When the (21-30) surface plane of wurtzite AlN is calculated with DFT-r2SCAN, the surface energy is 2.53 J/m2.
We ran DFT-r2SCAN on the (11-22) surface plane of hexagonal ZrRh6Ge4 in P-6m2 (remark: perhaps lowered by a distortion) and found that its surface energy is 1.70 J/m2.
When the (213) surface of NiIr3 in I4/mmm is calculated with r²SCAN+rVV10, the surface energy is 3.16 J/m2.
We ran DFT-r2SCAN on the (010) surface plane of orthorhombic ordered Hg0.25Zn0.75Te in Pmn2_1 and found that its surface energy is 0.21 J/m2.
We ran r²SCAN+U on the (110) surface plane of ordered scheelite-type Bi3FeMo2O12 and found that its surface energy is 0.49 J/m2.
When the (11-29) surface plane of rhombohedral Ca3Mg2Ni13 in R-3m is calculated with r²SCAN+rVV10, the surface energy is 1.79 J/m2.
We ran DFT-r2SCAN on the (20-1) surface plane of monoclinic V5C2 in C2/m and found that its surface energy is 2.99 J/m2.
We ran DFT-r2SCAN on the (111) surface plane of monoclinic Ca6Al2O in C2/m (remark: perhaps lowered by a distortion) and found that its surface energy is 0.60 J/m2.
We ran DFT-r2SCAN on the (11-3) surface plane of monoclinic double perovskite Sr2YNbO6 and found that its surface energy is 1.20 J/m2.
When the (30-32) surface plane of trigonal Lu2UO6 in P321 is calculated with DFT-r2SCAN, the surface energy is 1.15 J/m2.
When the (131) surface plane of orthorhombic Y3InO6 in Cmc2_1 is calculated with DFT-r2SCAN, the surface energy is 1.27 J/m2.
When the (130) surface plane of orthorhombic Ti3SiO in Cmcm is calculated with DFT-r2SCAN, the surface energy is 1.58 J/m2.
We ran DFT-r2SCAN on the (110) surface plane of orthorhombic TiSnO4 in Cmm2 and found that its surface energy is 1.23 J/m2.
When the (311) surface plane of cubic Ge3P4 in P-43m is calculated with DFT-r2SCAN (remark: may be polar), the surface energy is 0.73 J/m2.
When the (011) surface plane of orthorhombic K2TbCl5 in Pnma is calculated with DFT-r2SCAN, the surface energy is 0.19 J/m2.
When the (111) surface plane of monoclinic CuHgInTe3 in Cm is calculated with r²SCAN+rVV10, the surface energy is 0.45 J/m2.
We ran r²SCAN+rVV10 on the (110) surface of Sb3Te2S2 in C2/m (remark: perhaps lowered by a distortion) and found that its surface energy is 0.23 J/m2.
We ran r²SCAN+D4 on the (010) surface plane of orthorhombic GeSe in Cmcm and found that its surface energy is 0.13 J/m2.
When the (101) surface plane of tetragonal Ga4GeSb2Se in I-42m is calculated with DFT-r2SCAN, the surface energy is 0.60 J/m2.
When the (100) surface plane of tetragonal PbPr2S4 in I-42d is calculated with r²SCAN+rVV10, the surface energy is 0.70 J/m2.
We ran DFT-r2SCAN on the (116) surface plane of tetragonal MgZr3Zn4 in I4/mmm and found that its surface energy is 1.71 J/m2.
When the (101) surface plane of monoclinic MgCd2Te3 in Cc is calculated with r²SCAN+rVV10, the surface energy is 0.41 J/m2.
We ran DFT-r2SCAN on the (10-10) surface plane of AlB2-type ThSi2 and found that its surface energy is 0.98 J/m2.
When the (111) surface of MAB phase Mn2AlB2 in Cmmm is calculated with DFT-r2SCAN, the surface energy is 2.07 J/m2.
When the (001) surface plane of orthorhombic Tl2Pd3Se4 in Fmmm is calculated with DFT-r2SCAN, the surface energy is 0.11 J/m2.
We ran r²SCAN+rVV10 on the (01-12) surface plane of trigonal YCuTe2 in P3m1 and found that its surface energy is 0.49 J/m2.
We ran r²SCAN+rVV10 on the (31-1) surface of AlCl3 in C2/m and found that its surface energy is 0.13 J/m2.
We ran DFT-r2SCAN on the (10-11) surface plane of hexagonal HfFeGe in P-62m and found that its surface energy is 2.09 J/m2.
When the (10-12) surface plane of hexagonal Sc4SbTe3 in P6_3/mmc is calculated with r²SCAN+rVV10, the surface energy is 0.94 J/m2.
When the (211) surface plane of olivine-type MgAl2S4 is calculated with r²SCAN+rVV10, the surface energy is 0.81 J/m2.
We ran DFT-r2SCAN on the (101) surface plane of tetragonal Hf2N in P4_2/mnm and found that its surface energy is 2.56 J/m2.
We ran DFT-r2SCAN on the (011) surface plane of monoclinic SrLaMgTaO6 in Pc and found that its surface energy is 1.49 J/m2.